Computed values

transition-state theory on r2SCAN+rVV10 predicts that the reaction Se-Se + CH3OH → Se-OCH3 + H-Se of one molecule with one Se-Se bond in amorphous GeSe2 network (at a representative 2.35 Å bond whose attacked Se binds 1 Se and 1 Ge and whose leaving Se binds 1 Se and 1 Ge at 97° to the bond) (remark: not checked against measurements; a learned potential made the glass; no tunnelling or back reaction) has a log10(A/s⁻¹) at 25 °C (ZPE term included in A) of 13.5, a log10 of the first-order rate constant in s⁻¹ at 400 °C for a molecule adjacent to the bond of -6.7, a log10(A/s⁻¹) at 400 °C (ZPE term included in A) of 12.2, a log10 of the first-order rate constant in s⁻¹ at 900 °C for a molecule adjacent to the bond of 1.0 and a log10(A/s⁻¹) at 900 °C (ZPE term included in A) of 11.8.
binary-encounter-Bethe (BEB) theory on G0W0 levels//ωB97X-D3(BJ) gives gaseous Ir(CNMe) (name: (methyl isocyanide)iridium) (remark: not checked against measurements) a total electron ionization cross section at 8 eV of 0.228 Å², a total electron ionization cross section at 10 eV of 1.74 Å², a total electron ionization cross section at 12 eV of 3.25 Å², a total electron ionization cross section at 15 eV of 5.39 Å², a total electron ionization cross section at 20 eV of 8.64 Å² and a total electron ionization cross section at 30 eV of 12.8 Å².
RPBE on r2SCAN geometries predicts that amorphous Ru50Ta50 with one Ta atom replaced by Re (sample mean, one value per site) (remark: not checked against measurements; a learned potential made the glass; only 1 site gave a value; sites were chosen for an easy hop of the host's atom) has a migration barrier into a neighboring Ta vacancy of 1.20 eV.
G0W0 from r2SCAN + r2SCAN relaxation energies gives Pd on Sr's site in cubic SrTiO3 in Pm-3m (remark: less sure for a partly filled d or f shell; the host's gap is unsure; not converged with the cell's size; not checked against measurements) a double donor level (+2/+1) above E_v of 0.82 eV and a donor level (+1/0) above E_v of 1.09 eV.
r2SCAN ΔSCF on r2SCAN+rVV10 geometries predicts that a Si atom (in SiH3; bonded to 3 H, and to O of the surface) of the adsorbed product of the step O-H* + SiH3(NiPr2) → O-SiH3* + HNiPr2 on a-Al2O3 (7.2 OH/nm²) (adsorption density 0.90 nm⁻²) (remark: not checked against measurements; one small patch, and a learned potential made the glass; the surface is metastable, as it has a lower form; the product may have lower forms) has a shift in Si 2p3/2 binding energy from that of Si bonded to 3 H and N in SiH3(NiPr2) vapor of -0.34 eV, an initial-state effect on the Si 2p3/2 BE shift relative to the Si atom bonded to 3 H and N in SiH3(NiPr2) vapor of 0.21 eV and a Si 2p3/2 core-level shift, final-state (screening) term, referenced to Si bound to 3 H and N in gaseous SiH3(NiPr2) of -0.55 eV.
DFT (r2SCAN) predicts that Zn replacing Hf near the interface of an amorphous HfO2 layer on amorphous In3GaZn2O8 (at a depth of 1.7 Å in amorphous HfO2 from interface 2, 6-fold coordinated by O) (remark: one site in one model; shallow levels aren't counted) has a q(E_F = E_VBM), a-In3GaZn2O8 of 1 e and an equilibrium charge state at E_F = E_C in a-In3GaZn2O8 of -2 e.
ωB97M-V/SMD//B3LYP-D4 with no outer waters gives aqueous [Bi(C2H6NO)(C2H8NO)(H2O)4]³⁺ (distorted pentagonal bipyramidal, singlet, ligand bound by 1 alcohol O, 1 alcohol OH and 1 amine N, protonated at amine N and coordinated alcohol O; ligand, in any protonation state: ethanolamine) an IAO partial charge of Bi of 1.73 e, an intrinsic atomic orbital (IAO) charge of the C2H6NO ligand of -0.19 e, an intrinsic atomic orbital (IAO) charge of the C2H8NO ligand of 0.98 e, an average IAO charge per water ligand of 0.12 e and an IAO partial charge of the most positively charged hydrogen atom of 0.434 e.
r2SCAN+rVV10//rev-vdW-DF2 predicts that PF3 adsorbed on silicon-terminated IrSi(011) (lattice axes b < a < c) with a precoverage of 16.5 Si per nm² (1.57 nm² surface supercell) (remark: the same calculation in rev-vdW-DF2 missed its lab check on clean surfaces; it binds differently on the clean surface) has an adsorption energy relative to that on the clean surface (positive = destabilized) of 1.33 eV.
r2SCAN+rVV10 predicts that the reaction N-SiH2(NEt2)* + NH2 → N-SiH(NH2)(NEt2)* + H (ligand's substitution by a radical; following N-H* + SiH2(NEt2)2 → N-SiH2(NEt2)* + HNEt2; the grafted Si is bonded to one NH of the surface) on beta-Si3N4 (0001) surface, 6.0 NH2/nm² + 6.0 NH/nm² (surface cell area 1.50 nm²) (remark: not checked against measurements; an electron probably moves on adsorption; the surface has already gained unpaired spins) has a ΔE_ads before reaction (negative if bound) of -0.62 eV.
rev-vdW-DF2 gives the band of the rock of CH3 bonded to Si (mixed with the antisymmetric Si-C stretch of CH3 bonded to Si; the 2nd highest in wavenumber of 3 such; 2 modes per cell) at the reacting site before the step O-SiMe3* + AlCl3 → O-AlCl2* + SiMe3Cl (earlier: SiMe3(NMe2) binds at O-H and loses NMe2 as HNMe2) on α-cristobalite SiO2(101) surface with 4.9 single silanol groups per nm² (1.6 nm² supercell) (remark: not checked against measurements) an I_IR per cell (E ⊥ surface) of 0.5 km/mol.
hybrid DFT (HSE06) predicts that Cl_i defect in amorphous In-Ga-Zn oxide, cation ratio In:Ga:Zn = 1:1:4 (at a site where it rests at charge -1 as a chloride ion, with Cl bonded to Zn at 2.43 Å, In at 2.57 Å, Zn at 2.77 Å, Fermi level at the conduction band minimum, against ½Cl2) (remark: a learned potential made the glass; not checked against measurements; one site in one model; includes a lasting rearrangement of the glass) has a charged-state formation energy (q = -1) of -1.46 eV.
r2SCAN+rVV10 gives the band of the symmetric N-H stretch of weakly hydrogen-bonded NH2 bonded to Hf (one mode per cell) at the reacting site before the step N-H* + N-Hf(NH2)3* → (N)2Hf(NH2)2* + NH3 (earlier: HfCl4 binds at N-H and loses Cl as HCl, then NH3 replaces the grafted group's Cl with NH2, releasing HCl (three times)) on AlN(10-10), with one NH2 on each top Al and one H on each top N (0.9 nm² cell) (remark: rough for a hydrogen-bonded group) an anharmonic wavenumber estimated from a Morse potential of 3287 1/cm.